Ag2 Br2 I2 Zn1 (space group P1, No. 1) was studied in DFT-r2SCAN, where its Debye temperature from elastic constants equals 111.6 K.
Ag3 Ti5 (space group P4/mmm, No. 123) was studied in DFT-PBEsol, where its Debye temperature from elastic constants equals 331.6 K.
CuAu-ordered CuGaS<sub>2</sub> was studied in WC, where its Debye temperature from elastic constants equals 356.3 K. Measurements on CuGaS2 (I-42d) find a Debye temperature of 356 K (single crystal).
Ba1 Ge1 Pd3 (space group Imma, No. 74) was studied in DFT-r2SCAN, where its Debye temperature from elastic constants equals 221.3 K.
Fe6 Pd1 Pt1 (space group C2/m, No. 12) (C2/m order) was studied in MACE-MPA-0 (machine-learned potential), where its Debye temperature from elastic constants equals 290.5 K.
Pd3 Ta1 (space group Pmmn, No. 59) was studied in DFT-HSE06, where its Debye temperature from elastic constants equals 320.5 K.
Fe3 Ta1 (space group Fm-3m, No. 225) was studied in EAM (force field), where its Debye temperature from elastic constants equals 355.9 K.
Al4 In1 P1 Sb4 (space group I-4, No. 82) (at 1 GPa) was studied in DFT-r2SCAN, where its Debye temperature from elastic constants equals 301.4 K.